Simulation summary

compound, space group, system, method, enthalpy of formation [eV atom⁻¹]
TiCo4BaO7, No. 216, -, r²SCAN+U, -2.02
Mn2BiLaO6, No. 155, -, r2SCAN meta-GGA, -2.32
RbTiF4, P4/mbm, -, r²SCAN+U, -3.53
Ag5Zr2Hf2, No. 139, spin polarization neglected, r2SCAN meta-GGA, -0.07
MnCsCl4, No. 148, -, r2SCAN meta-GGA, -1.71
Tl2TeBr6, No. 128, -, r2SCAN meta-GGA, -0.70
HfSrS4, No. 131, -, r²SCAN+rVV10, -1.58
Ba2PbTeO6, R-3, -, r²SCAN+rVV10, -2.18